First-principles data

Compound; Symmetry; System; Theory; Remark; Result
Ag2HgGeSe2S2; C2; -; r2SCAN+rVV10; -; E_form -0.2 eV per atom
BiCu₃Se₄; Pmn2₁, #31; temperature: 300 K; r2SCAN; -; "ω at 50% κ_ph accumulation (100 nm grains) 41 1/cm; ω at 90% κ_ph accumulation (100 nm grains) 103 1/cm"
Ca₂TiSnSi₂O₁₀; P-1, #2; -; r2SCAN; -; "calculated smallest valence-to-conduction band separation at the same k-point 3.70 eV; calculated E_g (with SOC) 3.69 eV"
MnScO₃; P2₁/c, #14; -; r2SCAN+U; -; "vibrational Helmholtz energy A_vib at 50 K 68 meV per atom; vibrational Helmholtz energy A_vib at 100 K 67 meV per atom; vibrational Helmholtz energy A_vib at 200 K 59 meV per atom; vibrational Helmholtz energy A_vib at 298 K 45 meV per atom; vibrational Helmholtz energy A_vib at 600 K -35 meV per atom; vibrational Helmholtz energy A_vib at 1000 K -197 meV per atom"
Nb₂SnC MAX phase; P6₃/mmc, #194; -; r2SCAN; -; "mean on-site interatomic force constant (IFC) for Nb 229 N/m; mean on-site interatomic force constant (IFC) for Sn 123 N/m; mean on-site interatomic force constant (IFC) for C 221 N/m"
Ga2Te5; Cc; electrons; r2SCAN with spin–orbit coupling; The undoped crystal's own electrons and holes change the coefficient by 10 μV/K or more up to 10¹⁹ per cm³ at 900 K, and the second set's often at heavier doping and lower temperature too. Those values hang on the gap, and on giving electrons and holes the same relaxation time. r2SCAN usually makes a gap too narrow. HSE06 gives these bands a gap of 1.11 eV; "thermopower at 600 K for a doping level of 1e+18 cm⁻³ -615 uV/K; thermopower at 600 K for a doping level of 1e+19 cm⁻³ -418 uV/K; thermopower at 600 K for a doping level of 1e+20 cm⁻³ -222 uV/K; thermopower at 600 K for a doping level of 1e+21 cm⁻³ -43 uV/K"
DyCu₄In; F-43m, #216; n-type carriers; HSE06; -; "thermopower at 900 K for a doping level of 1e+18 cm⁻³ 26 uV/K; thermopower at 900 K for a doping level of 1e+19 cm⁻³ 23 uV/K; thermopower at 900 K for a doping level of 1e+20 cm⁻³ -14 uV/K"
NaNpF4; I41/amd; -; r2SCAN; -; magnetic moment per atom 0.0 μB per atom
Na2MgGeO4; Pc; electrons; r2SCAN with spin–orbit coupling; -; "thermopower at 300 K for a doping level of 1e+18 cm⁻³ -380 uV/K; thermopower at 300 K for a doping level of 1e+19 cm⁻³ -192 uV/K; thermopower at 300 K for a doping level of 1e+20 cm⁻³ -58 uV/K"
alpha-Si3N4; P31c; electrons; HSE06 with spin–orbit coupling; -; "thermopower at 900 K for a doping level of 1e+18 cm⁻³ -683 uV/K; thermopower at 900 K for a doping level of 1e+19 cm⁻³ -485 uV/K; thermopower at 900 K for a doping level of 1e+20 cm⁻³ -291 uV/K; thermopower at 900 K for a doping level of 1e+21 cm⁻³ -128 uV/K"
Ba₄YCuW₂O₁₂; P4/mmm, #123; -; r2SCAN with spin–orbit coupling; The undoped crystal's own electrons and holes change the coefficient by 10 μV/K or more up to 10²⁰ per cm³ at 300 K, up to 10²¹ at 600 K and up to 10²¹ at 900 K, and the second set's often at heavier doping and lower temperature too. Those values, of which some even have their sign reversed, hang on the gap, and on giving electrons and holes the same relaxation time. r2SCAN usually makes a gap too narrow. HSE06 gives these bands a gap of 1.37 eV; "relaxation-time-normalized electrical conductivity of the undoped crystal parallel to the a axis at 300 K 0.87 ×10¹⁸ per Ω m s; relaxation-time-normalized electrical conductivity of the undoped crystal parallel to the a axis at 600 K 5.4 ×10¹⁸ per Ω m s; relaxation-time-normalized electrical conductivity of the undoped crystal parallel to the a axis at 900 K 11 ×10¹⁸ per Ω m s; undoped electrical conductivity over relaxation time along the c axis at 300 K 0.030 ×10¹⁸ per Ω m s; undoped electrical conductivity over relaxation time along the c axis at 600 K 0.42 ×10¹⁸ per Ω m s; undoped electrical conductivity over relaxation time along the c axis at 900 K 1.1 ×10¹⁸ per Ω m s"
Cu₂HgO₄; I4₁/amd, #141; -; r2SCAN; -; "main Raman peak position 623 1/cm; area percentage of the strongest Raman peak 64; absolute Raman scattering efficiency of the strongest line 6900 ×10⁻⁹ per cm per sr; differential Raman cross section per unit volume summed over all lines 11000 ×10⁻⁹ per cm per sr; average ion-clamped dielectric constant 8.23"